DFT results

Formula	Space group	Case	Method	Remark	Result
rhombohedral Cd5S3SeTe	R3m	-	Stillinger-Weber (force field)	without LO-TO splitting	highest zone-center phonon frequency 367 cm-1
rhombohedral W3N2	R-3m	-	hybrid DFT (HSE06)	-	formation energy 0.16 eV/atom
tetragonal RhNiCu6	P4/mmm	-	DFT (r2SCAN)	-	formation energy 0.04 eV/atom
tetragonal Hf2WN3	I4/mmm	-	HISS	-	volume 11.1 Å³/atom
rhombohedral MgCrBr6	R-3	-	hybrid DFT (HSE06)	-	calculated band gap 0.00 eV
SrGeP2O8	C2/m	-	CAM-B3LYP	-	calculated band gap 9.75 eV
triclinic Li2CdSiSeS2Te	P1	-	DFT (PBEsol)	-	hole mass (harmonic mean over directions) 0.937 m_e; shear modulus (Hill average) 15.76 GPa; Young's modulus (Hill average) 41.67 GPa; highest zone-centre vibration of the computed cell 506.7 cm⁻¹; energy of mixing from Li2CdSiSe3Te and Li2CdSiS3Te in the Cm structure -3.226 meV/atom; Poisson's ratio (Hill average) 0.322
monoclinic Mo2TiS5Se	Cm	-	rVV10	without LO-TO splitting	highest zone-center phonon frequency 428 cm-1
trigonal HfTa2W3	P-3m1	at the lattice parameters of TiTa2W3	DFT (PBEsol)	-	resistivity times mean free path, ρλ (along c) 6.835 10⁻¹⁶ Ω m²
orthorhombic Ba2AuAgAs2	Amm2	-	HSEsol	-	density of states within about 0.4 eV of the Fermi level 0.030 states/eV per atom
Sc2InAlN4	R-3m	-0.75% biaxial strain in the (0001) plane	hybrid DFT (HSE06)	-	calculated smallest direct gap 3.290 eV
tetragonal SrRhGe3	I4mm	-	DFT (PBEsol)	-	elastic constant C33 151.9 GPa; elastic constant C44 40.62 GPa; Poisson's ratio (Hill average) 0.304; longitudinal speed of sound in a polycrystal 4.596 km/s; transverse speed of sound in a polycrystal 2.439 km/s; elastic Debye temperature 300.3 K
Sc5InN6	P2/m	-	r2SCAN0	-	calculated band gap 2.53 eV
Sr4CaTe5	I4/mmm	-	r2SCAN+SOC	-	volume 36.7 Å³/atom
monoclinic LuScGe2O7	C2	at the lattice parameters of LaScGe2O7	DFT (r2SCAN)	-	calculated smallest direct gap 4.299 eV
trigonal Cs4Sn3PbSb4	P3m1	biaxially strained by -2.4% in the (10-10) plane	SevenNet-0 (machine-learned potential)	-	energy relative to the unstrained cell 2.536 meV/atom; mean in-plane stress, positive in tension -0.331 GPa